Task: estimate the PBEsol result for Ca3FeRuO8 (space group R3m) (on the lattice of Ba3FeRuO8).
Answer: net magnetization 0.44 μ_B/atom

Task: estimate the PET-OMat-S (machine-learned potential) result for NiAg6 (space group I4/mmm).
Answer: volume per atom 16.7 Å^3/atom

Task: estimate the PBEsol result for YAgO2 (space group R-3m).
Answer: electron band mass 0.60 m_e

Q: What does PBEsol give for Mg2SnS4 (space group I-42m) (+1.2% biaxial strain in the (100) plane)?
A: The strain energy per atom is 0.707 meV per atom and the mean in-plane stress σ∥ (positive = tensile) is 0.396 GPa.

Q: What does PET-OMat-S (machine-learned potential) give for Fe5Ir4 (space group I4/mmm) (remark: not the ground state; without LO-TO splitting)?
A: The highest phonon wavenumber at q = 0 (without LO–TO splitting) is 249 cm^-1.

Q: What does PET-MAD-S 1.6+D3(BJ) (machine-learned potential) give for CO2 (space group P42/mnm) (at 2 GPa)?
A: The minimum optical phonon frequency ω_min at the Γ point (imaginary modes negative) is 126.3 cm^-1.

Task: estimate the LDA result for SrY4S5 (space group R-3m) (remark: doubtful).
Answer: D(E) averaged from about 0.2 eV below to about 0.2 eV above EF 0.354 states/eV per atom

Task: estimate the PET-OMat-S (machine-learned potential) result for Pt8Sn (space group I4/mmm).
Answer: polycrystalline shear modulus in the Voigt-Reuss-Hill approximation 37.67 GPa, Hill-averaged Young's modulus 106.9 GPa, elastic stiffness constant C11 298.6 GPa, elastic stiffness constant C12 163.1 GPa, elastic stiffness constant C13 206.4 GPa and elastic stiffness constant C33 244.4 GPa

Q: What does HSE06 give for Ca4P2ClI (space group R-3m)?
A: The ΔEf is -1.67 eV/atom.

Q: What does WC give for Au4Ga3Bi3 (space group P3m1) (on the lattice of Au4Ga3Sb3)?
A: The D(E) averaged from about 0.2 eV below to about 0.2 eV above EF is 0.367 states/eV per atom.

Task: estimate the r2SCAN+SOC result for Rb3ErV2O8 (space group P-3m1) (on the lattice of K3ErV2O8).
Answer: computed VBM–CBM gap 3.14 eV

Task: estimate the HSE06 result for Ca2RuO4 (space group Cmce) (at 12 GPa).
Answer: computed VBM–CBM gap 0.00 eV